{"formula": "a-InGaZnO₄", "case": "In atom (bonded to 5 O at 2.05 to 2.23 Å), defect-free, quenched sample 3", "xc": "r2SCAN", "remark": "such values missed their lab check, which had only other elements; a learned potential made the glass", "C_Q (e²qQ/h) of ¹¹⁵In [MHz]": 306, "η (EFG)": 0.42}